r2SCAN predicts that the 11 O atoms (those within 4 Å of the defect) at interstitial H (charge -1; as H on metal; nearest metals Zn at 1.7 Å, In at 1.9 Å, Zn at 2.6 Å, Zn at 3.4 Å and Ga at 3.4 Å) in amorphous InGaZnO4 (a-InGaZnO4) (remark: not checked against measurements; a learned potential made the glass; usually not the lowest form at this charge; without the cell's charged background, about 0.2 eV higher per unit of positive charge) has a mean initial-state O 1s binding-energy shift (relative to the same atoms without the defect) of 0.05 eV.
transition-state theory on ωB97M(2)//PBE0-D3(BJ) with Lindemann falloff gives the gas-phase reaction Al(CH3CH(CH2)CH3)3 → Al(CH3CH(CH2)CH3)2(CH3) + CH3CHCH2 (remark: the same calculation in ωB97M-V missed its lab check on main-group rates) a log10 of the rate constant in s⁻¹ (300 °C, in 100 Pa of N2) of -1.2.
HSE06 gives C on O's site next to interstitial H in β-Ga2O3 (C2/m) (in its lowest form at each charge) (remark: not checked against measurements) a change in formation energy at a hydrostatic volume change of -1.5% (charge +1, Fermi level at the valence band top) of 145 meV, a change in formation energy at a hydrostatic volume change of +1.5% (charge +1, Fermi level at the valence band top) of -146 meV, a change in formation energy at +2% biaxial strain in the (001) plane (charge +1, Fermi level at the valence band top) of -476 meV, a change in formation energy at -1% strain under uniaxial stress along [100] (charge +1, Fermi level at the valence band top) of 120 meV and a change in formation energy at +1% strain under uniaxial stress along [100] (charge +1, Fermi level at the valence band top) of -115 meV.
ωB97M-V//r²SCAN+rVV10 predicts that the reaction Hf* + THF(g) → Hf(THF)* at a top Hf atom (originally bonded to 6 F) on HfF4(100) slab (1.52 nm² cell) (remark: not checked against measurements) has a reaction energy of the ligand's uptake of -1.80 eV.
optB88-vdW//rev-vdW-DF2 predicts that adsorbed MoF6 on tetragonal MoSi2(112) (Si termination, 9.7 F/nm² preadsorbed) (1.24 nm² cell) (remark: the same calculation in rev-vdW-DF2 missed its lab check on clean surfaces; the surface itself rearranges; the layer rearranges into a higher form than its reference, and a lower one may exist; an adsorbed state may be short-lived; a ligand has nearly left the adsorbed molecule; may include a further rebuilding of the surface) has a change in adsorption energy from the clean surface (positive if weaker) of 1.57 eV.
HSE06-D3(BJ)//r²SCAN+rVV10 gives the ligand transfer O* + Hhfac → O-H* + hfac*, which hands hfac to a top Si atom (originally bonded to 4 O) on amorphous SiO2 with 1.4 free OH groups per square nanometre (1.45 nm² cell) (remark: not checked against measurements; a higher saddle may lie on the way; one patch of a glass that a learned potential made; other bonds change too; the barrier may be largely the molecule's release from another site; the site is in a strained three-membered ring; the surface is metastable, as it has a lower form) a reverse barrier of 1.51 eV.
PBE0-D3(BJ)//ωB97X-D3(BJ) predicts that the gas-phase dissociative electron attachment e⁻ + TeHPh → TePh⁻ + H (remark: not checked against measurements) has a thermochemical threshold energy at 0 K of 0.51 eV.
HSE06 on r²SCAN geometries predicts that an O atom (bonded to 4 In; 3.95 Å from the defect) at an O vacancy (charge 0; the missing O was bonded to 2 In and 1 Ga; nearest metals In at 1.6 Å, In at 1.8 Å, Ga at 2.2 Å, Ga at 3.6 Å and Ga at 3.7 Å) in amorphous In-Ga-O with In:Ga = 1:1 (remark: such values missed their lab check; a learned potential made the glass) has a quadrupole coupling C_Q of ¹⁷O of 3.25 MHz.
LDA + Kubo-Greenwood on PBEsol geometries predicts that vacancies created by randomly removing Nb atoms in NbSi2 (niobium disilicide) (P6222, no. 180) (12.2 per 100 lattice sites, or 37% of the Nb sites, atoms at rest, averaged over directions) (remark: not checked against measurements) has a residual resistivity of 199 μΩ cm and a residual resistivity per defect concentration of 16 μΩ cm per % of sites.
DLPNO-CCSD(T)/CBS//B3LYP-D4 plus ωB97M-V/SMD solvation predicts that HF attack on a GeHF2-SiH3 cluster representing SiGe with Ge–Si bond rupture in aqueous medium (3 further explicit waters, etchant at 1 mol/L, direct path with no adduct) (remark: this method missed its lab check; the change with temperature is unreliable; ωB97M-V's barriers for Ge and SiGe are far above those from measured etch rates) has a log10 of the Eyring rate per bond in s⁻¹ (80 °C, 1 mol/L of etchant) of -19.0.
r²SCAN+rVV10 predicts that t-phase Hf0.5Zr0.5O2 (space group P42/nmc) with 6.25 cation% Ti (clamped to the polar phase's (111) plane at +3% biaxial strain, in its own lowest orientation, one quasi-random Hf15Zr15Ti2O64 cell) (remark: the tetragonal cell is distorted, and is tetragonal only on average) has a mean Bader charge of Ti of 2.35 e, a mean Bader charge of Hf of 2.73 e, a mean Bader charge of Zr of 2.70 e and a mean Bader charge of O of -1.34 e.
RPBE//rev-vdW-DF2 predicts that CH2CHCH2* on Mo(321) (1.11 nm² cell) (remark: a forced packing, past saturation) has a mean formation energy per adsorbate (8.1 per nm², against CH4(g) and H2(g)) of 4.25 eV.